DFT results

[r2SCAN] gamma-silicon nitride (Fd-3m), uniaxially strained by +0.8% along [001]: total energy per atom referenced to zero strain = 0.748 meV/atom, σ (uniaxial, tension positive) = 3.671 GPa
[HSE06] Cu2HgSe2SnTe2 (Fmm2), uniaxially strained by +0.5% along [010]: total energy per atom referenced to zero strain = 0.125 meV/atom, σ (uniaxial, tension positive) = 0.289 GPa